First-principles data

Crystal & System & Functional & Remark & Average interatomic distance in the bonds that stretch [Å] & Cartesian interatomic force constant along the bond [eV/Å²] & Contrib. of named motion to band [%] \\
\hline
α-cristobalite SiO2(101) with 4.9 single silanols per nm² & band of the Ge-O stretch of OH bonded to Ge (mixed with the Ge-O stretch of O bonded to Ge and Hf; the higher in wavenumber of 2 such; one mode per cell) at the reacting site after the step Ge-O-H* + Hf(NMe2)4 → Ge-O-Hf(NMe2)3* + HNMe2 (earlier: GeCl4 binds at O-H and loses Cl as HCl, then H2O replaces the grafted group's Cl with OH, releasing HCl (three times)), 1.6 nm² cell & r2SCAN+rVV10 & the product may have lower forms & 1.744 & 24.6 & 49 \\